Calculated properties

Formula & Case & Method & Remark & lg(k_rev/s⁻¹) at 300 °C, site-normalised, unit coverages \\
\hline
surface reaction in which Ru(dmbd)(CO)3* on Ru(0001) sheds its 2,3-dimethylbutadiene ligand onto the surface, giving Ru(CO)3* + dmbd* & dmbd: 2,3-dimethylbutadiene & harmonic transition-state theory on r2SCAN+rVV10//rev-vdW-DF2 & the same calculation in rev-vdW-DF2 missed its lab check on barriers; a ligand is bound by another atom than usual; the path may rise further; only an estimate, as no saddle converged & -4.5 \\